DFT results

When hafnium titanium carbide (HfTi2C3) (P-3m1, no. 164) is calculated with PBE, the DOS within ~0.4 eV of EF is 0.158 states/eV per atom.

When the neutral O vacancy (next to 1 Ir, 1 Ru and 1 W) in tungsten ruthenium iridium oxide (WRuIr2O8) (Cmmm, no. 65) (supercell size: 24 atoms, reference: pure elements) is calculated with PBE, the energy of formation is 3.37 eV.

We ran PBE on the (10-10) surface of Mg2CdO3 (P-3m1) (5.4 Å film) and found that its average nearest-neighbour interatomic distance is 1.966 Å, its height difference between the highest and lowest nuclei in the film is 4.002 Å and its minimum interatomic distance is 1.882 Å.

We ran PBE on the (010) surface of tantalum vanadium phosphide (TaVP2) (Imm2, no. 44) (t_film = 4.9 Å) and found that its WF is 4.71 eV.

When the (11-20) surface of Ru-Ir compound RuIr (P-6m2, no. 187) (t_film = 6.8 Å) is calculated with PBE, the average nearest-neighbour interatomic distance is 2.600 Å, the height difference between the highest and lowest nuclei in the film is 5.199 Å and the minimum interatomic distance is 2.595 Å.

When the WZ aluminium arsenide(10-10) surface (t_film = 3.5 Å) is calculated with PBE+D3(BJ), the VBM depth below vacuum is 5.62 eV. Experiment gives AlAs (F-43m) an ionisation energy of 6 eV.

We ran PBE+D3(BJ) on Al3Ge (P63/mmc) and found that its heat of formation is 0.10 eV per atom.

When the neutral Sc vacancy (site 1 of 2) in ordered Sc0.8Al0.2N (C2/m, no. 12) (calculated in a cell of 30 atoms) is calculated with TPSS (remark: doubtful), the net spin magnetization integrated over the cell is 1.069 μB.

When Ge3 N8 Si2 Sn1 (Pm, no. 6) is calculated with MACE-MPA-0 (machine-learned potential), the volume per atom is 12.6 A^3/atom.

We ran PBEsol on a 2D slab of ordered GaTe0.25Se0.75 (remark: doubtful) and found that its electron affinity χ is 3.99 eV.

When Mo2CoAl (F-43m) is calculated with PBE, the a-axis length is 6.092 Å.

We ran PBE on Nb substituting for Ti (site 5 of 5) in TaTi7Si8 (Pmmm) (1 in 14) (remark: doubtful: it includes the strain energy of another functional's geometry) and found that its ΔE_sub is 0.34 eV.

When CdO (F-43m) is calculated with PBE, the a-axis length is 5.154 Å.

When the (11-20) surface of Co-Ga-Al compound Co2GaAl2 (P3m1, no. 156) (t_film = 8.0 Å) is calculated with PBEsol, the γ_surf is 1.89 J/m².

When MnFePdNiPt4 (Amm2) is calculated with PBE, the calculated density is 15.19 g/cm3, the average nearest-neighbour interatomic distance is 2.669 Å, the a-axis length is 3.874 Å, the length of lattice vector b is 7.641 Å, the unit cell dimension c is 7.801 Å and the average bond length from Ni to its 12 closest atoms is 2.708 Å.

We ran r2SCAN on the neutral B self-interstitial in cubic boron monophosphide (calculated in a cell of 54 atoms) (remark: doubtful) and found that its net spin magnetization integrated over the cell is 0.259 μB and its maximum site-projected spin moment is 0.029 μB.

When InB3N2P2 (Cm) is calculated with PBEsol, the average bond length from In to its 2 closest atoms is 2.370 Å.

We ran BLYP+D3 on a 2D slab of Br1 P1 Zn2 (R3m, no. 160) (2 layers thick) and found that its cleaving energy is 0.48 J/m².

We ran PBEsol on the ordered Sn0.4Ge0.6(100) surface (C2/m, no. 12) (d_slab = 18.7 Å, hydrogen termination) and found that its WF is 4.42 eV.

When anti-ThCr2Si2-type Ce2BiO2 (I4/mmm, no. 139) is calculated with PBE, the net magnetic moment μ is 0.25 μB/atom.

When Mn2SSe (P3m1) is calculated with PET-OMat-S (machine-learned potential) (remark: not the ground state; without LO-TO splitting), the highest Γ-point phonon frequency is 266 1/cm.

We ran PBEsol on the (11-20) surface of lithium niobium bismuth oxide (Li2NbBiO6) (R-3, no. 148) (t_film = 10.4 Å) and found that its γ_surf is 1.02 J/m².

We ran PBEsol on scandium gold germanide (ScAuGe) (P63mc, no. 186) (remark: doubtful) and found that its DOS within ~0.2 eV of EF is 0.183 states/eV per atom.

When a 2D slab of ordered Hf0.75Zr0.25Se2 (P-3m1, no. 164) (2 layers thick) is calculated with HSE06@PBE, the calculated min. direct gap is 1.151 eV.

We ran PBEsol on a (10-10) thin film of ordered Ga0.5Al0.5 (approximately 8 Å thick, {211} in cubic notation, with tin replacing the outermost aluminum) and found that its WF is 4.06 eV.

When a 2D slab of manganese rhenium sulfide (MnReS4) (P-1, no. 2) (2 layers thick) is calculated with PBE+D3(BJ) (remark: doubtful), the electron affinity χ is 4.80 eV.

When B substituting for Ge (site 2 of 2) in C3 Ge2 Pb1 (P3m1, no. 156) (1 in every 8 substituted) is calculated with WC, the DOS within ~0.4 eV of EF is 0.104 states/eV per atom.

When the Ir-Pd compound Ir2Pd (I4/mmm, no. 139) is calculated with PBE, the a-axis length is 2.755 Å, the unit cell dimension c is 11.70 Å, the calculated density is 18.37 g/cm3, the average nearest-neighbour interatomic distance is 2.689 Å and the minimum interatomic distance is 2.657 Å.

We ran PBE on rock salt scandium monobismuthide and found that its DOS within ~0.2 eV of EF is 0.195 states/eV per atom and its avg. Fermi velocity vF is 6.473 10⁵ m/s.

We ran r²SCAN+D3(BJ) on a 2D slab of Hf1 S1 Se1 (Cm, no. 8) (number of layers: 1) and found that its average nearest-neighbour interatomic distance is 2.576 Å, its thickness between the outermost atoms is 3.178 Å, its a-axis length is 6.384 Å and its length of lattice vector b is 11.06 Å.

We ran HSE06@PBE on Zr2GeSiO8 (I-4) and found that its calculated max. energy gap near EF is 6.046 eV and its calculated occupied-unoccupied gap is 6.046 eV.

We ran PBE on O substituting for N (next to 3 Al and 1 Sc) in ScAlN2 (P3m1) (1 in 18) and found that its a-axis length is 3.329 Å, its unit cell dimension c is 5.269 Å, its ⟨d⟩ from the doped site to its 4 NNs is 2.104 Å and its volume change per atom is 0.506 %.